{"compound": "Sn3Ge6Si", "space_group": "Cm", "system": "Pb substituting for Sn (site 1 of 3), 1 in 9", "method": "PBEsol", "substitution energy E_sub [eV]": 0.63}